{"formula": "CsGdMgTe3", "sg": "Cmcm, orthorhombic", "xc": "r²SCAN+rVV10", "average volume of cesium atoms by Bader partitioning [Å³]": 40.1, "average volume of gadolinium atoms by Bader partitioning [Å³]": 18.9, "average volume of magnesium atoms by Bader partitioning [Å³]": 7.1, "average volume of tellurium atoms by Bader partitioning [Å³]": 53.0}